Simulation summary

an adlayer of CH3C on Ru(0001), 1.02 nm² cell
functional: optB88-vdW//rev-vdW-DF2
average formation energy per adsorbed species at 1.0 per square nanometre, relative to CH4 and H2 in the gas phase: 0.83 eV
average formation energy per adsorbed species at 2.9 per square nanometre, relative to CH4 and H2 in the gas phase: 0.87 eV
average formation energy per adsorbed species at 3.9 per square nanometre, relative to CH4 and H2 in the gas phase: 0.89 eV
average formation energy per adsorbed species at 5.9 per square nanometre, relative to CH4 and H2 in the gas phase: 0.95 eV
average formation energy per adsorbed species at 6.9 per square nanometre, relative to CH4 and H2 in the gas phase: 0.97 eV
average formation energy per adsorbed species at 7.9 per square nanometre, relative to CH4 and H2 in the gas phase: 1.00 eV